Calculated properties

| Compound | Symmetry | Functional | Result | measured |
|---|---|---|---|---|
| FeGa2Sn | C2/m | r2SCAN | crystal density 6.30 g/cc; E_hull (compound itself excluded from the hull) 85 meV atom⁻¹; atomisation energy per atom 3.40 eV per atom; density of states at the Fermi level 0.25 per eV per atom | - |
| BiAlO3 | Cm | r2SCAN+rVV10 | crystal density 8.07 g/cc; atomisation energy per atom 5.29 eV per atom | BiAlO3 (perovskite, R3c): density = 8.201 g/cm³ (from unit-cell volume) |
| Ti4GaB6 | Pmmm | r2SCAN | crystal density 5.05 g/cc; E_hull (compound itself excluded from the hull) 39 meV atom⁻¹; atomisation energy per atom 6.31 eV per atom; density of states at the Fermi level 0.31 per eV per atom | - |
| Ca2VMoN4 | P63/mmc | r2SCAN | crystal density 5.32 g/cc; E_hull (compound itself excluded from the hull) 102 meV atom⁻¹; atomisation energy per atom 5.34 eV per atom; density of states at the Fermi level 0.05 per eV per atom | - |